DFT results

[TASK] Sr2SeBr2, nanosheet: CBM depth below vacuum = 1.96 eV
[r2SCAN+D4] orthorhombic NaBi3O4Br2 (No. 38), (110)-oriented surface, 3.9 Å film: CBM depth below vacuum = 2.86 eV
[PBEsol] orthorhombic Ba4AsBr5 (No. 71), (100)-oriented surface, 9.7 Å film: CBM depth below vacuum = 2.07 eV
[HISS] Ba2CuP2O8, (001) film, about 13 Å thick (remark: not the ground state): CBM depth below vacuum = 2.67 eV
[HSEsol] monoclinic Ga6Te5Se (No. 8), nanosheet, 1 layer (remark: doubtful): CBM depth below vacuum = 3.40 eV
[PBEsol] In2Al2P3As (P3m1), (11-20) surface, 8.1 Å film: CBM depth below vacuum = 3.80 eV
[r2SCAN] rhombohedral La5As4Bi (No. 166), (11-20)-oriented surface, 8.7 Å film: CBM depth below vacuum = 3.20 eV
[mBEEF] tetragonal K3OBr (No. 127), (100)-oriented surface, 18.2 Å film: CBM depth below vacuum = 0.96 eV